Simulation summary

| Compound | Space group | System | Functional | Remark | Result |
|---|---|---|---|---|---|
| Ru3IrNi2Al6 | P4mm | Zn substituting for Ni (site 2 of 2), 1 in 4 | rSCAN | doubtful: the average over energy may be far from the value at the Fermi level itself, and can even change the other way | density of states N(E) averaged over approximately E_F ± 0.4 eV 0.327 states/eV per atom |
| Al2 C1 N1 Ti4(10-10) surface | P-3m1 | 13.0 Å slab | GGA-PBE | doubtful: it includes the strain energy of another functional's geometry | surface energy γ 2.61 J m-2 |
| Mo3 Nb2 | - | thin film exposing the (100) face, ~13 Å slab cut parallel to {211} of the cubic parent structure, with Re occupying the outermost Mo sites | GGA-PBE | - | electron work function 4.47 eV |
| Sc1 Sn2 V1(100) surface | Pmn2_1 | 6.4 Å slab | GGA-PBEsol | - | density of states N(E) averaged over approximately E_F ± 0.2 eV 0.712 states/eV per atom |
| Ge2 Si3 Sn1 | P3m1 | - | GGA-PBE | - | a-axis lattice constant 4.063 angstrom; lattice constant c 10.02 angstrom; mass density 4.034 g/cm³; average distance from each atom to its closest neighbor 2.456 angstrom; d_min (non-H atoms only) 2.411 angstrom |
| Cl9 Cs3 Pb1 Sr2 | P-3m1 | - | GGA-PBEsol | doubtful: the cell and its end members may not have kept one structure | alloy formation enthalpy from the Pm-3m parent compounds CsPbCl3 and CsSrCl3 5.375 meV per atom |
| MgNb2O6 | P-421m | (100) surface, 4.8 Å film | GGA-PBE | - | average distance from each atom to its closest neighbor 1.858 angstrom; slab thickness d between the centres of the outermost atoms 4.848 angstrom; shortest interatomic distance 1.787 angstrom |
| MoVS4 | P-6m2 | Cl substituting for S (next to 3 Mo), 1 in 16 | PBE+D3(BJ) | - | a-axis lattice constant 3.137 angstrom; lattice constant c 11.70 angstrom; average distance from the impurity site to the 3 nearest atoms 2.453 angstrom; relative change in volume per atom -1.391 % |
| Nb1 S2 Se2 W1 | P-6m2 | Sb_W defect, 25% Sb doping | r2SCAN+rVV10 | doubtful | density of states N(E) averaged over approximately E_F ± 0.4 eV 0.510 states/eV per atom |
| As1 P1 Sn1 Zn1 | R3m | - | PET-OMAD-S (machine-learned potential) | - | lowest zone-center optical phonon frequency (negative if imaginary) 45.37 cm⁻¹ |
| Hf1 Se4 Sn1 | C2/m | two-dimensional structure, 1L | PBE+D3(BJ) | - | m_e* 0.48 m₀ |
| theta-Al2Cu | - | neutral V_Al defect, 24-site supercell, μ_Al at the Al-rich limit | PET-OMAD-S (machine-learned potential) | - | defect formation enthalpy ΔH_f 1.18 eV |